An O atom (bonded to 2 Ga and 1 Zn at 1.84 to 1.96 Å) in amorphous Ga-Zn oxide (Ga:Zn = 2:1) (defect-free, quenched sample 7) was studied in DFT-r2SCAN (remark: such values missed their lab check; a learned potential made the glass; the sign means little, as η is near 1), where its ¹⁷O NMR quadrupolar coupling parameter C_Q equals 3.03 MHz and its EFG asymmetry parameter η equals 0.93.